{"formula": "TaIrGe", "sg": "Pnma", "xc": "DFT (r2SCAN)", "formation energy per atom [eV per atom]": -0.5}
{"formula": "GeCl2F2", "sg": "P-43m", "xc": "r2SCAN+D4", "formation energy per atom [eV per atom]": -1.8}